| crystal | theory | remark | longest Si-I bond length in the adsorbate [angstrom] |
|---|---|---|---|
| SiI₂N(C(CH₃)(NCH₃))(CH₃) adsorbed on a nickel/silicon-terminated NiSi(111) slab | rev-vdW-DF2 | some starts fell apart, so it may be short-lived | 2.57 |